Simulation summary

- Sc$_{3}$Pd$_{7}$Si$_{4}$ [C2/m], gap: HSE06, wavelength: 193, period: 100, width: 30, height: 150: r²SCAN, with independent particles n$_{film}$(193 nm) 1.70, extinction coefficient k of the film at 193 nm 1.71
- Ti$_{3}$VC$_{4}$ [Cmmm]: DFT (r2SCAN) r2SCAN resistivity of a square wire of width 8 nm at 300 K, including any spin-orbit correction 28.2 uOhm cm, τ$_{Drude}$(300 K) 9.1 fs, ρ$_{ph}$(77 K) from Ziman's formula (r2SCAN, with any SOC correction) 1.81 uOhm cm, r2SCAN plasma frequency 4.65 eV, temperature coefficient of the phonon-limited resistivity at 300 K (r2SCAN, with any spin-orbit correction) 0.469 % per K, resistivity anisotropy ρ$_{max}$/ρ$_{min}$ (r2SCAN, with any spin-orbit correction) 1.29
- TiV$_{2}$O$_{4}$ [Fd$\bar{3}$m]: DFT (r2SCAN) bulk modulus B$_{0}$ 188 GPa
- MgGa$_{2}$Te$_{4}$ [I$\bar{4}$]: r²SCAN+rVV10 shear modulus μ 17 GPa, Young's modulus 44 GPa
- ZnAl$_{10}$O$_{16}$ [R3m]: DFT (r2SCAN) lattice thermal conductivity along the a axis at 300 K from the Boltzmann transport equation with r2SCAN 21.97 W m-1 K-1, r2SCAN lattice thermal conductivity κ$_{L}$ in the b direction at 300 K from the phonon Boltzmann equation 21.97 W m-1 K-1, phonon thermal conductivity along the c axis at 300 K from r2SCAN Boltzmann transport calculations 22.06 W m-1 K-1, κ-weighted median phonon MFP (r2SCAN, BTE, 300 K) 108.5 nm, isotopically pure average lattice thermal conductivity at 300 K (r2SCAN, BTE) 22.58 W m-1 K-1, proportion of heat-carrying phonon scattering due to four-phonon interactions in an r2SCAN BTE calculation at 300 K 2.2 %
- Cu$_{2}$CdSiTe$_{2}$S$_{2}$ [Fmm2]: AMSET without the carriers' screening of phonons (r²SCAN's bands fitted to HSE06's, with spin-orbit coupling) μ$_{e}$ (AMSET, 600 K) 83 cm²/Vs, n-type PF_max at 600 K calculated with AMSET 10.1 μW/(cm K²), n-type Seebeck coefficient S (10¹⁹ cm⁻³, 600 K, AMSET) -260 μV K⁻¹, peak n-type ZT at 600 K with an assumed lattice thermal conductivity 0.43, AMSET-calculated n-type mobility at 600 K along the axis with the second-highest mobility 80 cm²/Vs, polar optical phonon scattering rate of electrons in the pure crystal at 600 K 70.4 per ps
- HfZr4N5 [I4/m]: r²SCAN, intrinsic part, bands filled at 300 K σ$_{SH}$ (r2SCAN, spin ∥ spin current) 38 ħ/e S/cm, spin-Hall conductivity (SHC) at the r²SCAN level -104 ħ/e S/cm
- ZrTaSb [I4/mmm]: r²SCAN, from the optical spectrum Drude plasma frequency 3.36 eV